crystal  symmetry  case  method  remark  result
the reaction Al(iPr-amd)Cl* → Al(iPr-amd)* + Cl* on Al-terminated NiAl(100)  -  iPr-amd: N,N'-diisopropylacetamidinate  rev-vdW-DF2  this method missed its lab check  barrier height from the adsorbed reactant to the transition state 0.71 eV
ordered Hf₀.₅Zr₀.₅O₂  Pc, No. 7  F incorporated on the O sublattice paired with Y incorporated on the Zr sublattice, polar orthorhombic phase, Hf and Zr in alternate (001) planes, charge -1, spin 1/2, on the O site with 1 Hf and 2 Zr at a mean 2.11 Å, about C1 symmetry, nucleus: Zr with 6 O at 2.11 to 2.40 Å and 1 F at 2.19 Å, with the most spin  DD-PBE0 on HSE06 geometries  this charge is never the stable one  spin density integrated over the atom's Voronoi cell 0.457 electrons